DFT results

* polar orthorhombic (Pca21) HfO2 with Ti on 6.25% of the cation sites, (111) film at +2% biaxial strain, one quasi-random Hf30Ti2O64 cell, uniform polarization reversal with the polar and spacer layers swapping roles: r²SCAN (remark: the same calculation in r2SCAN+rVV10 missed its lab check; real films switch at far lower fields) intrinsic coercive field from the maximum slope of the switching path, forward 6.8 MV/cm, intrinsic coercive field from the maximum slope of the switching path, backward 6.8 MV/cm
* polar orthorhombic (Pca21) HfO2 with Al on 6.25% of the cation sites and compensating vacancies on 1.56% of the O sites, (111) film at +1% biaxial strain, one quasi-random Hf30Al2O63 cell, uniform polarization reversal through the tetragonal structure: LDA (remark: the same calculation in r2SCAN+rVV10 missed its lab check; the tetragonal structure is distorted; real films switch at far lower fields) intrinsic coercive field from the maximum slope of the switching path, forward 12.1 MV/cm, intrinsic coercive field from the maximum slope of the switching path, backward 7.8 MV/cm
* HfO2 (Pca2₁), stress-free, uniform polarization reversal through the tetragonal structure: LDA (remark: the same calculation in r2SCAN+rVV10 missed its lab check; real films switch at far lower fields) intrinsic coercive field from the maximum slope of the switching path, forward 19.7 MV/cm, intrinsic coercive field from the maximum slope of the switching path, backward 19.6 MV/cm
* orthorhombic Pca2_1 HfO2 with Y and Ce on 12.5% and 6.25% of the cation sites and compensating V_O on 3.12% of the O sites, stress-free, one quasi-random Hf26Y4Ce2O62 cell, uniform polarization reversal with oxygen crossing the cation planes, through Pbcm: r²SCAN (remark: the same calculation in r2SCAN+rVV10 missed its lab check; the polar phase is strongly distorted; real films switch at far lower fields) intrinsic coercive field from the maximum slope of the switching path, forward 26.4 MV/cm, intrinsic coercive field from the maximum slope of the switching path, backward 25.0 MV/cm
* wurtzite Al0.67Sc0.33N with Y on 8.33% of the cation sites, (0001) film at 0% biaxial strain, one quasi-random Al28Sc16Y4N48 cell, uniform polarization reversal through the layered hexagonal structure: LDA (remark: the same calculation in r2SCAN+rVV10 missed its lab check; real films switch at far lower fields) intrinsic coercive field from the maximum slope of the switching path, forward 18.2 MV/cm, intrinsic coercive field from the maximum slope of the switching path, backward 18.2 MV/cm
* polar orthorhombic (Pca21) Hf0.5Zr0.5O2 with Gd on 3.12% of the cation sites and F on 1.56% of the anion sites, stress-free, one quasi-random Zr16Hf15GdO63F cell, uniform polarization reversal through the tetragonal structure: r2SCAN+rVV10 (remark: this method missed its lab check; real films switch at far lower fields) intrinsic coercive field from the maximum slope of the switching path, forward 13.0 MV/cm, intrinsic coercive field from the maximum slope of the switching path, backward 13.7 MV/cm
* wurtzite-type GaN with calcium substituted on 4.17% and silicon on 4.17% of the cation sites, stress-free, one quasi-random Ga44Ca2Si2N48 cell, uniform polarization reversal through the layered hexagonal structure: r2SCAN+rVV10 (remark: this method missed its lab check; real films switch at far lower fields) intrinsic coercive field from the maximum slope of the switching path, forward 42.7 MV/cm, intrinsic coercive field from the maximum slope of the switching path, backward 43.0 MV/cm
* polar orthorhombic (Pca21) Hf0.5Zr0.5O2 with Gd on 6.25% of the cation sites and compensating vacancies on 1.56% of the O sites, (111) film at +1% biaxial strain, one quasi-random Hf15Zr15Gd2O63 cell, uniform polarization reversal with oxygen crossing the cation planes, through Pbcm: r²SCAN (remark: the same calculation in r2SCAN+rVV10 missed its lab check; real films switch at far lower fields) intrinsic coercive field from the maximum slope of the switching path, forward 18.3 MV/cm, intrinsic coercive field from the maximum slope of the switching path, backward 17.3 MV/cm